DFT results

the reaction Ti(NH)F4* → Ti(HF)NF3* on N/Ti-terminated TiN(100) by harmonic transition-state theory on rev-vdW-DF2 (remark: this method missed its lab check on barriers) → log₁₀ of the forward rate constant k_f (s⁻¹) at 200 °C -6.6, log₁₀ of the forward rate constant k_f (s⁻¹) at 300 °C -3.2, log₁₀ of the forward rate constant k_f (s⁻¹) at 400 °C -0.7, decadic logarithm of the backward rate coefficient in s⁻¹ at 300 °C 11.2
I loss from cyclo[CH(SiI2)CHCHCHCH]* to the surface, giving cyclo[CH(SiI)CHCHCHCH]* + I*, on Co/Si-terminated CoSi(100) by harmonic transition-state theory on RPBE//rev-vdW-DF2 (remark: a bond is so stretched that an adsorbate may be little more than its pieces) → log₁₀ of the forward rate constant k_f (s⁻¹) at 200 °C 9.4, log₁₀ of the forward rate constant k_f (s⁻¹) at 300 °C 9.9, log₁₀ of the forward rate constant k_f (s⁻¹) at 400 °C 10.3
reaction Mo(CH2CHCH2)Cp(CO)2* → MoCp(CO)2* + CH2CHCH2* on Mo(110) precovered with 1.7 (Cp) per nm², 1.75 nm² cell by harmonic transition-state theory on rev-vdW-DF2 (remark: this method missed its lab check on clean surfaces' barriers; an adsorbed state may be short-lived; no saddle, as the path falls straight to the products; may be too fast, as any rise to the separated fragments isn't counted) → log₁₀ of the forward rate constant k_f (s⁻¹) at 200 °C 12.2, log₁₀ of the forward rate constant k_f (s⁻¹) at 300 °C 12.3, log₁₀ of the forward rate constant k_f (s⁻¹) at 400 °C 12.4
the reaction BO* → B* + O* on Ru(0001) by harmonic transition-state theory on rev-vdW-DF2 (remark: this method missed its lab check on barriers) → log₁₀ of the forward rate constant k_f (s⁻¹) at 200 °C -7.7, log₁₀ of the forward rate constant k_f (s⁻¹) at 300 °C -4.2, log₁₀ of the forward rate constant k_f (s⁻¹) at 400 °C -1.8, log10 of the reverse rate constant in s⁻¹ at 300 °C, per site at unit coverages 0.0